First-principles data

Within r2SCAN, a film of ZrSi₂ on Si(110), with interfacial O is found to have a γ_int of -0.10 J/m2.
a film of Pbca HfO₂(010) on F4̄3m AlP(110) was studied in r2SCAN+rVV10 with HSE06 band edges, where its barrier height for holes going from HfO₂ to AlP equals -3.34 eV and its barrier height for electrons going from AlP to HfO₂ equals 0.40 eV.
C2/m Lu₂Si₂O₇(010)/Pnma ThS₂(001) was studied in r2SCAN+rVV10, where its work per unit area to separate the interface into two free surfaces equals 1.31 J/m2, its minimum atom–atom distance between film and substrate equals 2.21 angstrom and its interfacial dipole equals -1.53 eV.
Within r2SCAN with HSE06 band edges, a film of TiGe₂ on diamond(100) (remark: this method failed its lab check) is found to have an n-type barrier height of 3.71 eV and a p-type barrier height of 1.58 eV.
the crystalline Al₃Re/a-HfO₂ interface, interfacial oxygen 2 nm⁻² was studied in r2SCAN (remark: a learned potential made the glass), where its vacuum work function of the electrode cleaved from the insulator equals 4.221 eV and its rigid work of separation equals 2.787 J/m2.
Within HSE06 + SOC, the MgTe–Cd0.9375Hg0.0625Te heterointerface, coherently strained to (001)-oriented Cd0.9375Hg0.0625Te is found to have a barrier height for electrons going from MgTe to Cd0.9375Hg0.0625Te of -1.111 eV, a barrier height for holes going from MgTe to Cd0.9375Hg0.0625Te of -0.690 eV, a calculated band gap Eg of MgTe of 2.935 eV and a calculated band gap Eg of Cd0.9375Hg0.0625Te of 1.134 eV.
P6/mmm LaGa2(10-11) on I41/amd ScPO4(100) was studied in r2SCAN+rVV10 with HSE06 band edges (remark: this method failed a lab check: a barrier's change between two metals on one substrate), where its n-type barrier height equals 1.94 eV and its p-type barrier height equals 4.77 eV.
Within r2SCAN+rVV10, Pmn2₁ WTe₂(001)/P6₃mc InN(0001)A (remark: this method failed a lab check: work of separation) is found to have a work per unit area to separate the interface into two free surfaces of 1.19 J/m2.